Compound  Symmetry  Case  Theory  Remark  Result
orthorhombic Mg<sub>3</sub>TeSe<sub>2</sub>  Immm, no. 71  -  MS0  -  hole effective mass m<sub>h</sub>* harmonically averaged over directions 0.470 mₑ; median optical transition energy E<sub>med</sub> 5.745 eV
triclinic C<sub>18</sub>H<sub>10</sub>Cl<sub>2</sub>  P-1, no. 2  at 3 GPa  r2SCAN+D3(BJ)  -  hole effective mass m<sub>h</sub>* harmonically averaged over directions 2.056 mₑ
orthorhombic Al<sub>5</sub>InNAs<sub>5</sub>  Pmm2, no. 25  -  mTASK  -  hole effective mass m<sub>h</sub>* harmonically averaged over directions 0.385 mₑ
monoclinic HgMg<sub>2</sub>S<sub>2</sub>Te  Cm, no. 8  -  TASK  doubtful  hole effective mass m<sub>h</sub>* harmonically averaged over directions 0.736 mₑ